| Formula | Symmetry | Case | Method | Remark | Thermodynamic transition level ε(+1/0) relative to the valence band maximum at a hydrostatic volumetric strain of -1.5% [eV] | Thermodynamic transition level ε(+1/0) relative to the valence band maximum at a hydrostatic volumetric strain of +1.5% [eV] | (+1/0) charge transition level above the VBM at -2% biaxial strain in the (001) plane [eV] | (+1/0) charge transition level above the VBM at +2% biaxial strain in the (001) plane [eV] | (+1/0) charge transition level above the VBM at -1% strain under uniaxial stress along [100], most favorable defect orientation [eV] | (+1/0) charge transition level above the VBM at +1% strain under uniaxial stress along [100], most favorable defect orientation [eV] |
|---|---|---|---|---|---|---|---|---|---|---|
| α-quartz SiO2 | P3221 | Al on Si's site next to interstitial K, in its lowest form at each charge | HSE06 hybrid DFT | the supercell may bias an open shell's anisotropy; depends on the cell's size; not checked against measurements | 0.555 | 0.536 | 0.549 | 0.533 | 0.581 | 0.537 |